Calculated properties

Formula	Space group	System	Method	Remark	Result
freestanding anatase-phase (I41/amd) TiO2 nanosheet with (100) faces and 8 cation layers	-	2×1 supercell, 3 × (O adsorbed as peroxide) per 72 Å² cell on each surface	r2SCAN+rVV10	not checked against measurements	interlayer spacing between cation layers 1 and 2 (numbered from the surface, averaged over both faces) 1.711 Å; interlayer spacing between cation layers 2 and 3 (numbered from the surface, averaged over both faces) 2.009 Å; interlayer spacing between cation layers 3 and 4 (numbered from the surface, averaged over both faces) 1.796 Å; interlayer spacing between cation layers 4 and 5 (numbered from the surface, averaged over both faces) 1.972 Å
bare (111)-oriented copper surface	-	C atom (bonded to 2 H and 2 C; one of 2 alike) of intact adsorbed BuSH, adsorbate coverage of 1.14 per nm²	r2SCAN ΔSCF on r2SCAN+rVV10 geometries	not checked against measurements; the hole is probably overscreened in this small cell	core-level C 1s binding-energy shift (relative to C bonded to 2 H and 2 C in gaseous BuSH, the lower in binding energy of 2 such, after adding the adsorbate-free surface's work function) -0.84 eV; initial-state part of the C 1s shift (relative to C bonded to 2 H and 2 C in gaseous BuSH, the lower in binding energy of 2 such, after adding the adsorbate-free surface's work function) 0.94 eV; final-state (screening) part of the C 1s shift (relative to C bonded to 2 H and 2 C in gaseous BuSH, the lower in binding energy of 2 such, after adding the adsorbate-free surface's work function) -1.78 eV
bare Cu2O(111)	-	surface Cu atom (bonded to O; 1.1 Å below the adsorbate-free surface's top heavy atom; one of 4 alike) beside reacted 1,3-dimethylimidazol-2-ylidene (turned into C5H8N2O (with O from the slab, with no bond to the surface)), coverage 0.81 per nm²	PBEsol ΔSCF on r2SCAN+rVV10 geometries	its lab check passed, but had no case like this; another termination may be more stable; the surface is metastable, as it has a lower form; includes a rearrangement of the slab; its calibration, in a metal, may not carry over; other products may be lower; less sure for a transition metal in a compound	EB(Cu 2p3/2) (adsorbate-free surface E_vac = 0, calibrated to one experimental line) 937.56 eV
rhodium silicide (RhSi)	No. 198	B20-type structure	DFT-r2SCAN	-	Bader net atomic charge on Rh with 7 Si and 6 Rh nearest neighbours -0.85 e; Bader net atomic charge on Si with 7 Rh and 6 Si nearest neighbours 0.85 e
a-InGaZnO (In:Ga:Zn = 3:1:1)	-	In atom (bonded to 5 O; 3.78 Å from the defect) at an O vacancy (charge +2; the missing O was bonded to 2 In and 1 Ga; nearest metals Ga at 2.1 Å, In at 2.2 Å, In at 2.3 Å, In at 3.1 Å and Zn at 3.4 Å)	HSE06 on r2SCAN geometries	such values missed their lab check, which had only other elements; a learned potential made the glass	¹¹⁵In quadrupolar coupling constant C_Q -312 MHz
zinc-blende silicon carbide	-	Zn-on-Si substitution, total spin moment of 2 μB in the 0 charge state and 1 μB in the -1 charge state	DFT-r2SCAN	such values missed their lab check	effective mode energy in charge state 0, one-dimensional 0/-1 configuration coordinate 38 meV; E_rel (q = -1, from the q = 0 geometry) 0.23 eV; Huang–Rhys factor S for relaxation in charge state -1 from the geometry of charge state 0 4.2; effective mode energy in charge state -1, one-dimensional 0/-1 configuration coordinate 42 meV
(101) surface of α-cristobalite SiO2 with 4.9 Q³ silanols/nm²	-	band of the torsion of OH bonded to Si (mixed with the Si-O stretch of OH bonded to Hf and Si; one mode per cell) at the reacting site after the step O-HfCl2(OH)* + H2O → O-HfCl(OH)2* + HCl (earlier: HfCl4 binds at O-H and loses Cl as HCl, then H2O replaces the grafted group's Cl with OH, releasing HCl), 1.6 nm² surface cell	rev-vdW-DF2	such values missed their lab check in r2SCAN+rVV10; the product may have lower forms	vibrational frequency in the harmonic approximation 836 cm^-1
bare Ir(111)	-	band of the skeletal bend at N bonded to two C, Hf and Ir (mixed with the skeletal bend at Hf bonded to three Ir and three N; the lower in wavenumber of 2 such; 2 modes per cell) at the reacting site after the step Hf(NMe2)4 → Hf(NMe2)3* + NMe2*, 1.0 nm² cell	r2SCAN+rVV10	the product may have lower forms	assigned motion's contribution to the vibrational band 46 %
Ga-Zn-O in the amorphous phase (Ga:Zn at. ratio 1:1)	-	13 non-hydroxyl O atoms (those within 4 Å of the defect) at interstitial H (charge -1; as a hydroxyl; nearest metals Zn at 2.6 Å, Ga at 2.6 Å, Zn at 2.7 Å, Zn at 2.8 Å and Ga at 2.9 Å)	DFT-r2SCAN	not checked against measurements; a learned potential made the glass; metals trap two of the electrons; without the cell's charged background, about 0.2 eV higher per unit of positive charge	mean initial-state ΔEB(O 1s) relative to the same atoms with no defect -0.14 eV
orthorhombic (Pca2_1) Hf0.5Zr0.5O2(001) ferroelectric capacitor with O-terminated RuO2(100) electrodes at zero bias	-	8 cation planes thick, ordered alloy, rutile RuO2 strained to fit the film, abrupt single-domain model, polarization counted from cubic fluorite, with 1/2 O added and 1/2 H added for each outermost cation at its top interface, polarized toward the top interface, at the interface that the polarization points away from	r2SCAN+rVV10	not checked against measurements	d_int (last cation plane of the film to first plane of the electrode) 1.73 Å; buckling of the first electrode layer 0.31 Å; total Bader charge in the interface-side half of the electrode slab -0.44 e/nm²; Bader atomic charge averaged over the film's outermost O atoms -1.00 e; maximum height of the film's O atoms above its outermost cation plane 1.58 Å
metathesis reaction TiH2Cl2 + BH3 → TiH3Cl + BH2Cl in the gas phase	-	-	ωB97M-V//ωB97X-D3(BJ)	not checked against measurements	enthalpy of reaction at 298 K 103.1 kJ/mol; Gibbs free energy change for the reaction at 100 °C and 1 bar 99.7 kJ/mol; Gibbs free energy change for the reaction at 200 °C and 1 bar 98.7 kJ/mol; Gibbs free energy change for the reaction at 300 °C and 1 bar 97.6 kJ/mol; Gibbs free energy change for the reaction at 400 °C and 1 bar 96.5 kJ/mol
cubic yttrium(III) oxide	-	Bi-on-Y substitution, charge -1, spin 1/2, on the Y site with 6 O at a mean 2.28 Å, about C3 symmetry, nucleus: O with 3 Y at 2.19 to 2.28 Å, 2.61 Å from the atom with the most spin, mean of 3 alike	DFT-HSE06	this charge is never the stable one	¹⁷O isotropic hyperfine coupling constant -31.2 MHz; axial component of the ¹⁷O hyperfine tensor, (A∥ − A_iso)/2 -5.43 MHz; nuclear quadrupole coupling constant of ¹⁷O -1.85 MHz; EFG asymmetry parameter η 0.22; Voronoi spin population of the atom 0.049 electrons; local s-channel spin population (PAW-sphere projection) 0.004 electrons
amorphous In-Ga oxide (In:Ga = 1:2)	-	In atom (bonded to 5 O at 2.01 to 2.26 Å), defect-free, quenched sample 4	LAK on r2SCAN geometries	such values missed their lab check, which had only other elements; a learned potential made the glass	¹¹⁵In quadrupolar coupling constant C_Q -278 MHz
diffusion of the pair of substitutional Ni and a vacancy on Si sites in bulk C11b MoSi2	-	-	RPBE	not checked against measurements	diffusion barrier 0.42 eV
IrAl (CsCl prototype), Σ3 (112)[1-10] symmetric tilt grain boundary, Mo on Ir site	-	solute coverage of one atom per 0.88 nm²	DFT-r2SCAN	not checked against measurements	Rice-Wang change in work of separation per solute atom, solute left in its as-cleaved position (negative if embrittling) 0.85 eV; ΔW_sep (solute at its as-cleaved surface site) 0.16 J/m2; surface segregation energy from a substitutional site in bulk IrAl, solute left at its as-cleaved site (negative if bound) 1.00 eV
Si2N2O	Cmc21	Cr on Si's site, charge -2, spin 2, about C1 symmetry, nucleus: Si with 1 O at 1.65 Å and 3 N at 1.65 to 1.76 Å, 3.03 Å from the atom with the most spin	DD-PBE0 on HSE06 geometries	the isotropic part lacks core polarization	Fermi-contact hyperfine coupling a for silicon-29 -5.14 MHz; axial component b of the ²⁹Si hyperfine tensor (A∥ = a + 2b) -0.49 MHz
CH4 on zinc-blende ZnS(110) covered by one H2S per top-layer Zn, one third dissociated to SH + H	-	molecular adsorption, coverage 0.82 nm⁻²	r2SCAN+rVV10	not checked against measurements	Ead (negative values indicate attraction to the surface) -0.18 eV
cobalt (Co)	No. 194	triangle-shaped cobalt nanoisland containing 15 atoms on the (0001) terrace, no reconstruction, monatomic height, on regular lattice sites, (6×6) surface cell, bounded by B-type steps with triangular microfacets	DFT-PBEsol	-	energy gain upon relaxation 0.67 eV; average bond length in the island 2.410 Å; mean height ⟨h⟩ measured from the clean terrace 1.88 Å; average atomic magnetic moment in the island 1.78 μB
gas-phase silyl group transfer between MoF5 and SiHCl3 producing Mo(SiCl3)F4 and HF	-	-	ωB97M-V//ωB97X-D3(BJ) (ωB97X-V for some structures)	-	κ_Eckart (highest TS, 100 °C) 2; κ_Eckart (highest TS, 200 °C) 1.5; κ_Eckart (highest TS, 300 °C) 1.3; κ_Eckart (highest TS, 400 °C) 1.2
O_1 on clean TiC(100)	-	-	rev-vdW-DF2	the same calculation in r2SCAN+rVV10 missed its lab check on barriers	adatom migration barrier for hopping in the most favorable direction 1.323 eV
an N vacancy near the interface of SiO2 on GaN(1-100)	-	6.2 Å into the GaN from interface 1, at a site bonded to 4 Ga	DFT-HSE06	one site in one model; shallow levels aren't counted	equilibrium trap charge state with the Fermi level at Ev of GaN 3 e; most stable defect charge when the Fermi energy is at the bottom of the GaN conduction band -1 e
H-capped Si(111) (one H per first-layer Si) functionalized with 0.9 I per nm² by displacement of H	-	recoil ejection of I from the surface, single recoil event of 4.247 eV, outermost I knocked outward at 0° to the surface normal, 1 I-Si bond to the substrate, 1.15 nm² supercell at 0 K	r2SCAN molecular dynamics	-	maximum attractive force on the departing I atom 2.01 eV/Å; displacement of I along the outward surface normal at the maximum restoring force 0.85 Å; emission angle with respect to the normal at the moment the iodine escapes the surface 0 °; lateral kinetic energy of the I atom as it clears the surface 0.00 eV; slab kinetic energy at the moment of I escape 0.51 eV; max. displacement in the slab as the I gets clear 0.27 Å
MgAl2O4 spinel	Fd-3m	vanadium (V, which isn't a vacancy) on Mg's site	DFT-r2SCAN	-	dNN(V–O) at q = +2 1.81 Å; displacement of V from the lattice site in charge state +2 0.01 Å; dNN(V–O) at q = +1 1.91 Å; displacement of V from the lattice site in charge state +1 0.00 Å; dNN(V–O) at q = 0 2.00 Å; displacement of V from the lattice site in charge state 0 0.06 Å
argutite (germanium oxide)	-	Fe-on-Ge substitution	r2SCAN with HSE06 band edges	such peaks were too low in GaN; this method missed its lab check on levels	emission peak energy for radiative electron capture in charge state +1 2.42 eV